We ran transition-state theory on r2SCAN+rVV10 on the reaction O-H* + GaMe3 → O-GaMe2* + CH4 (GaMe3 = trimethylgallium) on OH-terminated amorphous SiO2 (4.1 OH nm⁻²) (10 Pa gas pressure, 1.45 nm² cell) (remark: this method missed its lab check on sticking probabilities; one patch of a glass that a learned potential made; the slab has a lower form) and found that its activation energy of the reaction from the adsorbed state, from the local Arrhenius slope at 250 °C is 0.26 eV, its log10 of the frequency factor for reaction of the adsorbed molecule in s⁻¹ at 250 °C is 12.7, its base-10 logarithm of the unimolecular rate constant from the adsorbed state in s⁻¹ at 250 °C is 10.2, its log10 of the reverse rate constant in s⁻¹ at 250 °C is -1.6 and its log10 of the reactive sticking coefficient at 250 °C is -1.1.